First-principles data

formula & symmetry & functional & m_e* [mₑ] \\
\hline
BiCsSTe & R3m & GAM & 0.19 \\